First-principles data

Formula  Theory  dTS(Al-C), breaking bond [Å]  ν‡ (magnitude of the imaginary frequency, fixed slab) [cm^-1]  net adsorbate charge at the transition state from Bader analysis [e]  ZPE(TS) − ZPE(reactant state) [eV]
elementary step Al(CH3CH(CH2)CH3)Cl2* → CH3CH(CH2)CH3* + AlCl2* on Ni2Al3(10-11) with Al termination  rev-vdW-DF2  2.50  48  -1.23  -0.05